Compound  Case  Functional  Remark  Result
α-quartz SiO2(0001) surface with 9.7 F atoms/nm²  etch step (*O)SiF3 + FNO(g) → *ONO + SiF4(g) (FNO breaking the last Si-O back bond; once the site has reacted with 1 HF), in-plane cell area of 1.44 nm²  HSE06-D3(BJ)//r²SCAN+rVV10 with a CCSD(T) cluster correction  not checked against measurements  adsorption energy before reaction (negative if bound) -0.15 eV; reaction energy (from the separated reactants to the separated products) -0.13 eV; reaction energy (from the separated reactants to the adsorbed products, before desorption) -0.31 eV; desorption energy of the gaseous product 0.18 eV
Si(111) capped by a monolayer of F, one on each topmost Si  etch step ClF3(g) → ClF (near the surface, with no covalent bond to it) + 2 F (together on the site's own Si), with the surface's Si-Si (the named bond) parted (the first reaction of ClF3 near the Si-Si back bond of (*Si)3SiF), cell area 1.15 nm²  rev-vdW-DF2//r²SCAN+rVV10  not checked against measurements  adsorption energy before reaction (negative if bound) -0.19 eV; reaction energy (from the separated reactants to the product) -3.84 eV